Task: estimate the r²SCAN+U result for Tl2Ti2GeMoO10 in Pna21 (temperature: 300).
Answer: 4-phonon to total scattering rate ratio τ_4ph⁻¹/τ_tot⁻¹ for heat-carrying modes (phonon BTE, r2SCAN+U, 300 K) 19.3 % and MFP above which phonons contribute half of κ_L at 300 K from the Boltzmann transport equation with r²SCAN+U 0.8 nm

Task: estimate the r²SCAN+U result for TaTiO4 in P21/c (temperature: 300).
Answer: 4-phonon to total scattering rate ratio τ_4ph⁻¹/τ_tot⁻¹ for heat-carrying modes (phonon BTE, r2SCAN+U, 300 K) 9.2 % and MFP above which phonons contribute half of κ_L at 300 K from the Boltzmann transport equation with r²SCAN+U 21.1 nm

Task: estimate the r²SCAN+U result for CuPtO2 in Pmna (temperature: 300).
Answer: 4-phonon to total scattering rate ratio τ_4ph⁻¹/τ_tot⁻¹ for heat-carrying modes (phonon BTE, r2SCAN+U, 300 K) 14.0 %, MFP above which phonons contribute half of κ_L at 300 K from the Boltzmann transport equation with r²SCAN+U 198.0 nm and enhancement of lattice thermal conductivity by isotopic purification at 300 K (r2SCAN+U) 2.3 %

Task: estimate the r²SCAN+U+rVV10 result for MnCl2 in Fd-3m (temperature: 300).
Answer: 4-phonon to total scattering rate ratio τ_4ph⁻¹/τ_tot⁻¹ for heat-carrying modes (phonon BTE, r2SCAN+U, 300 K) 9.0 % and MFP above which phonons contribute half of κ_L at 300 K from the Boltzmann transport equation with r²SCAN+U 38.0 nm

Task: estimate the r²SCAN+U result for Mn3Sr4O10 in Cmce (temperature: 300).
Answer: 4-phonon to total scattering rate ratio τ_4ph⁻¹/τ_tot⁻¹ for heat-carrying modes (phonon BTE, r2SCAN+U, 300 K) 15.6 % and MFP above which phonons contribute half of κ_L at 300 K from the Boltzmann transport equation with r²SCAN+U 5.1 nm

Task: estimate the r²SCAN+U result for 2H-ScCuO2 (temperature: 300).
Answer: 4-phonon to total scattering rate ratio τ_4ph⁻¹/τ_tot⁻¹ for heat-carrying modes (phonon BTE, r2SCAN+U, 300 K) 12.0 % and MFP above which phonons contribute half of κ_L at 300 K from the Boltzmann transport equation with r²SCAN+U 97.7 nm

Q: What does r²SCAN+U give for Ga2Ni2Ge2O9 in P-3c1 (temperature: 300)?
A: The 4-phonon to total scattering rate ratio τ_4ph⁻¹/τ_tot⁻¹ for heat-carrying modes (phonon BTE, r2SCAN+U, 300 K) is 5.5 % and the MFP above which phonons contribute half of κ_L at 300 K from the Boltzmann transport equation with r²SCAN+U is 67.7 nm.

Task: estimate the r²SCAN+U+rVV10 result for MoAlF6 in R-3 (temperature: 300).
Answer: 4-phonon to total scattering rate ratio τ_4ph⁻¹/τ_tot⁻¹ for heat-carrying modes (phonon BTE, r2SCAN+U, 300 K) 7.0 % and MFP above which phonons contribute half of κ_L at 300 K from the Boltzmann transport equation with r²SCAN+U 44.7 nm

Task: estimate the r²SCAN+U result for SnCu6O8 in Fm-3m (temperature: 300, grain: 50).
Answer: 4-phonon to total scattering rate ratio τ_4ph⁻¹/τ_tot⁻¹ for heat-carrying modes (phonon BTE, r2SCAN+U, 300 K) 4.5 %, MFP above which phonons contribute half of κ_L at 300 K from the Boltzmann transport equation with r²SCAN+U 88.3 nm and proportion of r2SCAN+U κ_lat remaining with grain-boundary scattering in 50 nm grains at 300 K 42 %

Task: estimate the r²SCAN+U result for MnNi4O5 in R-3m (temperature: 300).
Answer: 4-phonon to total scattering rate ratio τ_4ph⁻¹/τ_tot⁻¹ for heat-carrying modes (phonon BTE, r2SCAN+U, 300 K) 8.0 % and MFP above which phonons contribute half of κ_L at 300 K from the Boltzmann transport equation with r²SCAN+U 66.2 nm

Q: What does r²SCAN+U give for V3ZrO8 in Pc (temperature: 300)?
A: The 4-phonon to total scattering rate ratio τ_4ph⁻¹/τ_tot⁻¹ for heat-carrying modes (phonon BTE, r2SCAN+U, 300 K) is 4.2 % and the MFP above which phonons contribute half of κ_L at 300 K from the Boltzmann transport equation with r²SCAN+U is 28.7 nm.

Q: What does r²SCAN+U give for LaTiB2O6 in P21/m (temperature: 300)?
A: The 4-phonon to total scattering rate ratio τ_4ph⁻¹/τ_tot⁻¹ for heat-carrying modes (phonon BTE, r2SCAN+U, 300 K) is 12.7 % and the MFP above which phonons contribute half of κ_L at 300 K from the Boltzmann transport equation with r²SCAN+U is 9.8 nm.

Q: What does r²SCAN+U give for Al2MnO4 spinel in Fd-3m (temperature: 300)?
A: The 4-phonon to total scattering rate ratio τ_4ph⁻¹/τ_tot⁻¹ for heat-carrying modes (phonon BTE, r2SCAN+U, 300 K) is 2.6 % and the MFP above which phonons contribute half of κ_L at 300 K from the Boltzmann transport equation with r²SCAN+U is 58.2 nm.

Q: What does r²SCAN+U give for MoGaO3 in P63/mmc (temperature: 300, grain: 20)?
A: The 4-phonon to total scattering rate ratio τ_4ph⁻¹/τ_tot⁻¹ for heat-carrying modes (phonon BTE, r2SCAN+U, 300 K) is 8.1 % and the MFP above which phonons contribute half of κ_L at 300 K from the Boltzmann transport equation with r²SCAN+U is 220.6 nm.

Task: estimate the r²SCAN+U result for Pd4CuO5 in Ama2 (temperature: 300).
Answer: 4-phonon to total scattering rate ratio τ_4ph⁻¹/τ_tot⁻¹ for heat-carrying modes (phonon BTE, r2SCAN+U, 300 K) 9.0 %, MFP above which phonons contribute half of κ_L at 300 K from the Boltzmann transport equation with r²SCAN+U 148.4 nm and enhancement of lattice thermal conductivity by isotopic purification at 300 K (r2SCAN+U) 8.5 %

Task: estimate the r²SCAN+U result for V2MnO6 in C2/m (temperature: 300).
Answer: 4-phonon to total scattering rate ratio τ_4ph⁻¹/τ_tot⁻¹ for heat-carrying modes (phonon BTE, r2SCAN+U, 300 K) 14.9 % and MFP above which phonons contribute half of κ_L at 300 K from the Boltzmann transport equation with r²SCAN+U 3.9 nm